r²SCAN gives monoclinic (P21/c) Hf0.75Zr0.25O2 with Y on 12.5% of the cation sites and compensating vacancies on 3.12% of the O sites (stress-free, one quasi-random Hf21Zr7Y4O62 cell) (remark: not checked against measurements) a one third of the trace of the optical dielectric tensor of 4.48.
LAK on r²SCAN geometries gives an O atom (bonded to 3 In and 1 Zn; 2.83 Å from the defect) at an O vacancy holding one H (charge -1; as H on metal; the missing O was bonded to 4 In; nearest metals In at 2.0 Å, In at 2.5 Å, In at 2.5 Å, Ga at 2.7 Å and In at 3.2 Å) in amorphous 10:1:1 indium-gallium-zinc oxide (remark: such values missed their lab check; a learned potential made the glass; it may ionize in a larger cell; metals trap two of the electrons, and in HSE06 such forms are almost never as stable as charge +1; includes a lasting rearrangement of the glass) a ¹⁷O quadrupolar coupling constant C_Q of 5.20 MHz.